Calculated properties

Q: What does HSE give for MgY2MnB in P4/mmm (remark: doubtful: the average over energy may be far from the value at the Fermi level itself, and can even change the other way)?
A: The density of states within about 0.4 eV of the Fermi level is 0.307 states/eV per atom.

Task: estimate the r²SCAN result for trivanadium tetrasulfide in C2/m.
Answer: density of states within about 0.4 eV of the Fermi level 0.382 states/eV per atom, spin polarisation near the Fermi level 31.77 % and largest spin moment on one atom 1.944 μB